DFT results

compound & symmetry & system & method & remark & result \\
\hline
Mo5B3 & Fmmm & gallium incorporated on the boron sublattice (Ga_B) (10-fold site), 1 out of 12 & DFT (PBEsol) & - & N(E) within ~0.4 eV of E_F 0.527 states/eV per atom \\
(100)-oriented Pb3Sn2S5 surface & C2/m & 10.6 Å thick film & HSE06 hybrid DFT & - & surface energy per unit area 0.37 J/m^2 \\
Zr3Mn2Zn & P4/mmm & (110) surface, 6.8 Å film & DFT (PBEsol) & - & N(E) within ~0.2 eV of E_F 1.100 states/eV per atom; spin polarisation near the Fermi level -39.20 %; maximum site-projected spin moment 2.178 μ_B \\
ZnIn7 & Fm-3m & Ni substituting for Zn, 1 in 4 & r2SCAN+rVV10 & doubtful & energy of substitution 0.50 eV \\
BeHg3Te4 & I-42m & - & DFT (PBEsol) & - & elastic constant C44 25.14 GPa; polycrystalline Poisson's ratio ν (Hill average) 0.325; polycrystalline longitudinal elastic wave velocity v_l 3.048 km/s; v_t (polycrystal) 1.552 km/s; Debye temperature (elastic) 165.1 K \\
InGa2P2Sb & Cm & neutral antimony antisite on the indium site (Sb_In), 36-atom simulation cell & r2SCAN+D3(BJ)-ATM & - & theoretical max. energy gap near E_F 0.362 eV; theoretical energy of the lowest unoccupied state relative to the highest occupied state 0.362 eV \\
CoAuSn6 & R-3 & palladium incorporated on the gold sublattice (Pd_Au), 1 out of 4 & optB88-vdW & doubtful: it includes the strain energy of another functional's geometry & energy of substitution -0.25 eV \\
In4Al3AsSb6 & Cm & neutral In vacancy (site 3 of 4), 42-atom cell, from the pure elements & DFT (PBEsol) & doubtful & formation enthalpy 2.14 eV \\
(11-20)-oriented Fe2CoNi3 surface & P-3m1 & 6.2 Å thick film & HSEsol & doubtful: it includes the strain energy of another functional's geometry & surface energy per unit area 1.95 J/m^2 \\
La3Cu2Al3 & P21/m & Pb substituting for Al (9-fold site), 1 in 12 & PET-MAD-S 1.6 (machine-learned potential) & - & energy of substitution -0.71 eV \\
Ta3W & - & film with its surfaces parallel to the (110) planes, slab thickness of about 9 Å & HISS & - & N(E) within ~0.2 eV of E_F 0.833 states/eV per atom \\
PdIn & Pm-3m & tin incorporated on the palladium sublattice (Sn_Pd), 1 out of 16 & optB86b-vdW & doubtful: it includes the strain energy of another functional's geometry & energy of substitution 2.20 eV \\
(100)-oriented FrLiPo surface & P4/nmm & 15.4 Å thick film & PET-MAD-S 1.6 (machine-learned potential) & - & surface energy per unit area 0.28 J/m^2 \\
Ti3Cr2Si3 & P6_3/mcm & neutral silicon monovacancy (V_Si), 32-atom simulation cell & r2SCAN meta-GGA & doubtful: the average over energy may be far from the value at the Fermi level itself, and can even change the other way & N(E) within ~0.4 eV of E_F 0.680 states/eV per atom \\
CsGaCl3 & P-1 & (010) surface, 19.9 Å film & PBEsol+D3(BJ) & - & E_vac − E_CBM 2.12 eV \\
Ti4C2PSe & P-6m2 & - & r2SCAN meta-GGA & - & N(E) within ~0.4 eV of E_F 0.409 states/eV per atom \\
In2BiSb3 & P-6m2 & - & r2SCAN meta-GGA & - & theoretical bandgap 0.00 eV \\
CaAu6Zn6 & C2/m & neutral Zn vacancy (site 1 of 2), 26-atom cell, from the pure elements & DFT (PBEsol) & - & formation enthalpy 0.98 eV \\
(11-20)-oriented Sc4InBiN2 surface & P-6m2 & 4.9 Å thick film & DFT (PBEsol) & - & N(E) within ~0.2 eV of E_F 0.914 states/eV per atom \\
LuPdSn & P31m & hafnium incorporated on the lutetium sublattice (Hf_Lu), 1 out of 9 & DFT-LDA & doubtful: it includes the strain energy of another functional's geometry & energy of substitution 0.82 eV \\
Ba2AuIn4Ge3 & P-4m2 & - & DFT (PBEsol) & - & N(E) within ~0.4 eV of E_F 0.390 states/eV per atom \\
Ba8Ca & I4/mmm & - & HISS & - & theoretical bandgap 0.00 eV \\
LaScGa6 & P4/mmm & neutral nitrogen in an interstitial position (N_i), 32-atom simulation cell & r2SCAN meta-GGA & - & N(E) within ~0.4 eV of E_F 0.415 states/eV per atom \\
HfTa2Si2 & P4/mbm & neutral hafnium monovacancy (V_Hf), 30-atom simulation cell & r2SCAN+SOC & - & N(E) within ~0.4 eV of E_F 0.314 states/eV per atom \\
ScNi6P4 & P-6m2 & neutral H interstitial, 33-atom cell & DFT-LDA & - & N(E) within ~0.4 eV of E_F 0.506 states/eV per atom \\
MgCd2HgS4 & Pm & silver incorporated on the magnesium sublattice (Ag_Mg), 1 out of 4 & SevenNet-l3i5+D3(BJ) (machine-learned potential) & - & energy of substitution 2.98 eV \\
silicon disulfide & P2_1/c & bismuth incorporated on the sulfur sublattice (Bi_S) (site 2 of 2), 1 out of 24 & PBEsol+D3 & - & total magnetic moment per cell 1 μ_B; maximum site-projected spin moment 0.271 μ_B \\
Nb3Ru3GeSi2 & P-62m & - & AM05 & - & theoretical bandgap 0.00 eV \\
(001)-oriented Hf2RuAu6 surface & C2/m & 12.4 Å thick film & DFT (PBEsol) & - & surface energy per unit area 1.62 J/m^2 \\
(100)-oriented CuBiS2 surface & Fdd2 & 5.7 Å thick film & r2SCAN meta-GGA & - & E_vac − E_CBM 4.82 eV \\
Hf3Zr2CN4 & R3m & neutral carbon antisite on the nitrogen site (C_N) (site 2 of 4), 30-atom simulation cell & HSE06 hybrid DFT & - & N(E) within ~0.4 eV of E_F 0.213 states/eV per atom \\
Sc5CSe4 & I4/m & neutral scandium monovacancy (V_Sc) (6-fold site), 30-atom host supercell, chemical potentials taken from the elemental phases & HSE06 hybrid DFT & doubtful: it includes the strain energy of another functional's geometry & formation enthalpy 1.67 eV \\